Task: estimate the r²SCAN result for CuAc$_{2}$O$_{4}$ in No. 139.
Answer: minimum Cu–O interatomic distance 2.04 angstrom and minimum Ac–O interatomic distance 2.45 angstrom

Task: estimate the r²SCAN result for InZr$_{3}$C in No. 63.
Answer: elastic constant C$_{11}$ 252 GPa, elastic constant C$_{12}$ 82.8 GPa, elastic constant C$_{13}$ 79.4 GPa, elastic constant C$_{22}$ 182 GPa, elastic constant C$_{23}$ 78.1 GPa and elastic constant C$_{33}$ 261 GPa

Q: What does HSE give for KBaGdWO6 in F-43m?
A: The calculated VBM–CBM gap is 3.87 eV.

Task: estimate the r2SCAN+rVV10 result for RhLa$_{6}$Se$_{5}$ in No. 12.
Answer: imaginary part of the interband dielectric function at 0.5 eV 47, imaginary part of the interband dielectric function at 0.75 eV 38, imaginary part of the interband dielectric function at 1 eV 26, imaginary part of the interband dielectric function at 1.25 eV 14, imaginary part of the interband dielectric function at 1.5 eV 6.1 and imaginary part of the interband dielectric function at 2 eV 4.3

Q: What does r²SCAN give for AuNiMn$_{2}$N in No. 123?
A: The magnetic moment per atom is 0.00 Bohr magnetons per atom.

Task: estimate the r²SCAN result for Pt2InGe2 in C2/m.
Answer: imaginary part of the interband dielectric function at 3 eV 16 and imaginary part of the interband dielectric function at 5 eV 8.6

Task: estimate the r²SCAN result for NiFe$_{3}$Ti$_{4}$ in No. 47.
Answer: plasma frequency 4.51 eV, root mean square (RMS) electron velocity on the Fermi surface 4.42 ×10⁵ m/s, resistivity–mean free path product (ρλ) 11.2 ×10⁻¹⁶ Ω m², ω$_{p}$,min 4.16 eV, maximum Drude plasma frequency 4.77 eV and resistivity × MFP along the best axis 9.72 ×10⁻¹⁶ Ω m²

Q: What does r²SCAN give for Au$_{3}$RuNb$_{12}$ in No. 47?
A: The imaginary part of the interband dielectric function at 3 eV is 16 and the imaginary part of the interband dielectric function at 5 eV is 9.9.